Computed values

With r2SCAN+U, we obtain for Br6 Rb1 Tl1 U1 in #163 a closest U–Br contact distance of 2.80 Å, a closest Tl–Br contact distance of 3.32 Å and a closest Rb–Br contact distance of 3.47 Å. With r2SCAN+U, we obtain for O5 Pu1 Y1 in #15 a closest Pu–O contact distance of 1.86 Å and a closest Y–O contact distance of 2.24 Å. With r2SCAN+rVV10, we obtain for Cl1 I7 Nb3 in #156 a closest Nb–Cl contact distance of 2.46 Å and a closest Nb–I contact distance of 2.75 Å. Calculations on Ce3 Cs4 Na1 Se8 in #166 with r2SCAN+rVV10 yield a closest Ce–Se contact distance of 2.89 Å, a closest Na–Se contact distance of 3.04 Å and a closest Cs–Se contact distance of 3.52 Å.